Simulation summary

PBEsol gives PdNiSi (No. 129) a bulk modulus of 208 GPa.

TASK gives C10H8BrAs3O2 (No. 11) a directionally averaged hole effective mass (harmonic mean) of 1.558 m0.